DFT results

RbAgC2 (P-6m2) was studied in r2SCAN meta-GGA, where its total magnetic moment per atom equals 0.00 μ_B/atom.

MgZrSi (P4/nmm) was studied in r2SCAN meta-GGA, where its elastic shear modulus equals 65.6 GPa and its modulus of elasticity equals 162 GPa.

Cs2IrBr6 (Fm-3m) was studied in r2SCAN+rVV10, where its formation enthalpy equals -1.17 eV per atom.

Within r2SCAN+D4, SbOF3 (I-43m) is found to have a total magnetic moment per atom of 0.00 μ_B/atom.

Within r2SCAN+D4, PtCOCl2 (I-4m2) is found to have a formation enthalpy of -0.68 eV per atom.

Within HSEsol, Cu2MgSiTe4 (I-42m) is found to have a computed band-gap energy of 1.63 eV.

LiTlF4 (Cmmm) was studied in HSE06 hybrid DFT, where its computed minimum vertical gap between the valence and conduction bands equals 5.09 eV.

SrFe2O4 (Cmc2_1) was studied in HSE06 hybrid DFT, where its maximum on-site magnetic moment equals 3.70 μ_B, its μ0M equals 0.00 T and its ferromagnetic stabilization energy relative to the lowest competing magnetic order equals -302 meV per magnetic atom.

TaO2F (P4/mmm) was studied in r2SCAN meta-GGA, where its formation enthalpy equals -3.13 eV per atom.

Li2MgSnS4 (Pna2_1) was studied in r2SCAN meta-GGA, where its computed minimum vertical gap between the valence and conduction bands equals 2.50 eV.

Within r2SCAN meta-GGA, Cs2AgHgF6 (P4_2/mnm) is found to have a current spin polarization P (maximized over direction) of 0.0 %, a maximal altermagnetic spin-splitting energy of 0.00 eV, an average altermagnetic spin splitting of 0.000 eV and an E(lowest non-altermagnetic order) − E(lowest altermagnetic order) of -5.0 meV per magnetic atom.

Within r2SCAN meta-GGA, CsTi2F9 (P4/mmm) is found to have a computed minimum vertical gap between the valence and conduction bands of 3.02 eV.

Within r2SCAN meta-GGA, alpha-BaTi(PO4)2 is found to have a V/N of 13.9 Å^3/atom.

Within HSE06 hybrid DFT, Ba4TiSnO8 (Cmmm) is found to have a computed band-gap energy of 4.67 eV.

Within r2SCAN meta-GGA, Rb2Fe4O7 (P-31m) is found to have a maximum on-site magnetic moment of 3.86 μ_B, a μ0M of 0.00 T and a ferromagnetic stabilization energy relative to the lowest competing magnetic order of -377 meV per magnetic atom.

K2Lu5Au3O10 (R3m) was studied in HSE06 hybrid DFT, where its computed minimum vertical gap between the valence and conduction bands equals 3.59 eV.

PdCr2O4 (I4_1/amd) was studied in r2SCAN+U, where its formation enthalpy equals -1.69 eV per atom.

Within r2SCAN meta-GGA, LuSbO4 (Cmc2_1) is found to have an elastic shear modulus of 80 GPa and a modulus of elasticity of 202 GPa.

Within r2SCAN meta-GGA, CsTlPbBr6 (F-43m) is found to have a V/N of 35.6 Å^3/atom.

Li3NbSiN4 (I-4) was studied in r2SCAN meta-GGA, where its crystallographic density Dx equals 3.22 g cm⁻³, its ΔE vs. competing phases equals 82 meV atom⁻¹ and its E_coh per atom equals 4.93 eV per atom.

KBa2GaSe4 (I-42m) (start: HSE06) was studied in GW (G0W0@HSE06), where its computed band-gap energy equals 3.68 eV.

Within r2SCAN meta-GGA, LaThTaO6 (C2) is found to have a total magnetic moment per atom of 0.00 μ_B/atom.

HfNi2Be3 (P6/mmm) (spin-restricted) was studied in DFT (PBE), where its V/N equals 11.2 Å^3/atom.

Dy2Au3Si3 (Amm2) was studied in r2SCAN meta-GGA, where its energy released on O2 uptake equals 9.65 eV per molecule and its gravimetric O2 uptake in the first step equals 4.0 %.

Within r2SCAN+rVV10, Rb2TeI6 (I4/m) is found to have a V/N of 42.6 Å^3/atom.

Rb2CuScF6 (I4/mmm) (spin-restricted) was studied in r2SCAN+U, where its computed band-gap energy equals 1.85 eV.

MgGaBO4 (I-4) was studied in r2SCAN meta-GGA, where its crystallographic density Dx equals 3.79 g cm⁻³.

NaMgGaH6 (P-31c) was studied in r2SCAN meta-GGA, where its V/N equals 11.0 Å^3/atom.

Within HSE06 hybrid DFT, LuWO4 (P-1) is found to have a computed band-gap energy of 1.98 eV.

Ba4Gd2Co2O11 (C2) was studied in PET-OMat, on slabs that it relaxed and DFT didn't, where its Wulff-averaged surface energy from slabs optimized solely with a machine-learned force field equals 0.70 J m⁻², its area fraction of the dominant facet family in the Wulff shape (slabs relaxed by MLIP only) equals 20 %, its equilibrium morphology flatness (slabs optimized with a machine-learning force field alone) equals 1.08, its elongation of the equilibrium crystal shape from slabs relaxed only with a machine-learning interatomic potential equals 1.04 and its sphericity of the equilibrium crystal shape (MLIP-only slab relaxation) equals 0.94.

Within DFT (PBE), Ca2BiO2(AsO4) (Cmc2_1) is found to have a crystallographic density Dx of 5.00 g cm⁻³ and an E_coh per atom of 4.92 eV per atom.

O3-NaVO2 was studied in r2SCAN+U, where its computed minimum vertical gap between the valence and conduction bands equals 1.45 eV.